diamond cubic Si (Fd-3m, cubic), complex of substitutional Al and substitutional Al, charge -1, spin 1/2, about D3d symmetry, nucleus: Si with 4 Si at 2.35 to 2.36 Å, 7.59 Å from the atom with the most spin, mean of 6 alike by PBEsol on HSE06 geometries => integrated spin magnetization in the atom's Voronoi volume 0.007 electrons